DFT results

With PBEsol, we obtain for the (11-20) trigonal WSiC2 surface (P3m1) (slab thickness = 6.2 Å) a work function of 4.90 eV.

With PBE, we obtain for a (11-20)-cut slab of Bi (roughly 14 Å in thickness, outermost Bi sites occupied by Ge) (remark: doubtful) a work function of 4.44 eV.

With PBEsol, we obtain for the (010) orthorhombic TaNbAsP surface (Imm2) (slab thickness = 8.5 Å) a work function of 4.68 eV.

With PBE, we obtain for the (10-10) NiAs-type VP surface (slab thickness = 13.6 Å) a work function of 4.77 eV.

Calculations on the (11-20) hexagonal TaNbN2 surface (P-6m2) (slab thickness = 4.5 Å) with PBE yield a work function of 4.08 eV.

With PBE, we obtain for the (110) surface of WMoSi4 (C2/m) (8.9 Å film) a work function of 4.96 eV.

Calculations on a nanosheet of CdI2-type PtSe2 (N = 4 layers) with optB88-vdW yield a work function of 4.90 eV.

Calculations on a neutral S vacancy defect in a sheet of ZrS2 (36-site supercell) with PBE yield a work function of 5.16 eV.

With PBEsol, we obtain for the (11-20) surface of NiTeSe (P3m1) (7.4 Å film) a work function of 4.81 eV.

With r²SCAN+SOC, we obtain for a (11-20) film of HfSe (about 9 Å thick, with Te for the outermost Se) a work function of 3.61 eV.

Calculations on the (010) monoclinic Hf2TaNbC4 surface (C2/m) (slab thickness = 4.8 Å) with PBE yield a work function of 3.79 eV.

With PBEsol, we obtain for a (100)-cut slab of OsSb2 (roughly 9 Å in thickness, outermost Sb sites occupied by As) a work function of 4.90 eV.

Calculations on the (110) MgAgAs-type TiPtGe surface (slab thickness = 6.4 Å) with PBE yield a work function of 4.28 eV.

With PBE, we obtain for the (100) tetragonal WTiO4 surface (I-4m2) (slab thickness = 5.8 Å) a work function of 4.17 eV.

With PBE+SOC, we obtain for a nanosheet of TaW2S6 a work function of 5.75 eV.

With HSEsol, we obtain for a nanosheet of C (remark: doubtful) a work function of 4.34 eV.

Calculations on the (110) orthorhombic W2MoSi6 surface (Fmmm) (slab thickness = 5.9 Å) with PBEsol yield a work function of 4.91 eV.

Calculations on the (100) monoclinic In2Ga3As5 surface (C2) (slab thickness = 4.6 Å) with PBEsol yield a work function of 4.89 eV.

With r2SCAN, we obtain for a nanosheet of rhombohedral ZrBr (R-3m) (thickness 1 layer) (remark: doubtful) a work function of 3.40 eV.

Calculations on a nanosheet of monoclinic NbWS4 (Pm) (N = 2 layers) with r2SCAN yield a work function of 6.09 eV.

With PBEsol+D3, we obtain for the (010) orthorhombic MgCdZn2O4 surface (Amm2) (slab thickness = 11.8 Å) a work function of 5.43 eV.

With PBEsol, we obtain for the (010) orthorhombic NiSi surface (Pmmn) (slab thickness = 11.4 Å) a work function of 4.97 eV. Experiment gives NiSi (Pnma) a work function of 4.82 eV.

Calculations on a (001) film of Ru2Al3 (about 7 Å thick, with Cu for the outermost Al) with LDA yield a work function of 5.13 eV.

With PBE+SOC, we obtain for the (001) orthorhombic MgAg2 surface (Immm) (slab thickness = 8.8 Å) a work function of 3.89 eV.